First-principles data

When the surface reaction CCHCHCO_ads → CCHCHC_ads + O_ads on Rh(111) with 6.0 × 10¹⁴ cm⁻² of preadsorbed O (A = 1.01 nm²) is calculated with rev-vdW-DF2 (remark: the layer rearranges into a higher form than its reference, and a lower one may exist), the carbon-oxygen distance in the activated complex (bond being broken) is 1.91 Å, the transition-state imaginary-mode wavenumber with immobile slab atoms, sign dropped is 423 cm^-1, the Bader charge on the adsorbate in the transition state (net) is -0.97 e and the ZPE correction to the forward barrier is -0.08 eV.
When the reaction HCHO* → CH2* + O* on Ru(10-11) is calculated with rev-vdW-DF2, the carbon-oxygen distance in the activated complex (bond being broken) is 1.97 Å, the transition-state imaginary-mode wavenumber with immobile slab atoms, sign dropped is 465 cm^-1, the Bader charge on the adsorbate in the transition state (net) is -0.93 e and the ZPE correction to the forward barrier is -0.06 eV.
We ran rev-vdW-DF2 on the reaction HCO* → CH* + O* on Si-terminated CoSi2(111) and found that its carbon-oxygen distance in the activated complex (bond being broken) is 1.96 Å, its transition-state imaginary-mode wavenumber with immobile slab atoms, sign dropped is 328 cm^-1, its Bader charge on the adsorbate in the transition state (net) is -1.90 e and its ZPE correction to the forward barrier is -0.06 eV.
When *CH2C(O)CHNCH2O → *CH2NCHC(CH2)O + *O over Cu(111) is calculated with rev-vdW-DF2, the carbon-oxygen distance in the activated complex (bond being broken) is 1.92 Å, the transition-state imaginary-mode wavenumber with immobile slab atoms, sign dropped is 361 cm^-1, the Bader charge on the adsorbate in the transition state (net) is -1.54 e and the ZPE correction to the forward barrier is -0.09 eV.
When CH3C(O)CHC(CH2)O* -> CH3C(O)CHCCH2* + O* on IrSi(011) with Si termination, in the b < a < c setting is calculated with rev-vdW-DF2, the carbon-oxygen distance in the activated complex (bond being broken) is 2.47 Å, the transition-state imaginary-mode wavenumber with immobile slab atoms, sign dropped is 143 cm^-1, the Bader charge on the adsorbate in the transition state (net) is -2.50 e and the ZPE correction to the forward barrier is -0.09 eV.
We ran rev-vdW-DF2 on the reaction HCO* → CH* + O* on Al-terminated RuAl(100) and found that its carbon-oxygen distance in the activated complex (bond being broken) is 2.23 Å, its transition-state imaginary-mode wavenumber with immobile slab atoms, sign dropped is 235 cm^-1, its Bader charge on the adsorbate in the transition state (net) is -2.71 e and its ZPE correction to the forward barrier is -0.05 eV.
We ran rev-vdW-DF2 on *CO2 → *CO + *O over Mo(110) and found that its carbon-oxygen distance in the activated complex (bond being broken) is 1.66 Å, its transition-state imaginary-mode wavenumber with immobile slab atoms, sign dropped is 379 cm^-1, its Bader charge on the adsorbate in the transition state (net) is -1.43 e and its ZPE correction to the forward barrier is -0.05 eV.
When the reaction CH3O* → CH3* + O* on Si-terminated NiSi2(111) is calculated with rev-vdW-DF2, the carbon-oxygen distance in the activated complex (bond being broken) is 2.13 Å, the transition-state imaginary-mode wavenumber with immobile slab atoms, sign dropped is 514 cm^-1, the Bader charge on the adsorbate in the transition state (net) is -1.15 e and the ZPE correction to the forward barrier is -0.12 eV.
When *CH3CO → *CH3C + *O over Ir(211) is calculated with rev-vdW-DF2, the carbon-oxygen distance in the activated complex (bond being broken) is 1.87 Å, the transition-state imaginary-mode wavenumber with immobile slab atoms, sign dropped is 412 cm^-1, the Bader charge on the adsorbate in the transition state (net) is -0.65 e and the ZPE correction to the forward barrier is -0.06 eV.
We ran rev-vdW-DF2 on the dissociation step *CHOH → *CH + *OH on the (111) facet of NiSi terminated by both Ni and Si and found that its carbon-oxygen distance in the activated complex (bond being broken) is 1.83 Å, its transition-state imaginary-mode wavenumber with immobile slab atoms, sign dropped is 406 cm^-1, its Bader charge on the adsorbate in the transition state (net) is -1.65 e and its ZPE correction to the forward barrier is -0.05 eV.
When the reaction CH3C(C)O* → CH3CC* + O* on Ru/Si-terminated CsCl-type RuSi(110) is calculated with rev-vdW-DF2 (remark: the barrier may be far too high, as the path may not begin at the reactant's lowest pose), the carbon-oxygen distance in the activated complex (bond being broken) is 1.97 Å, the transition-state imaginary-mode wavenumber with immobile slab atoms, sign dropped is 315 cm^-1, the Bader charge on the adsorbate in the transition state (net) is -2.03 e and the ZPE correction to the forward barrier is -0.06 eV.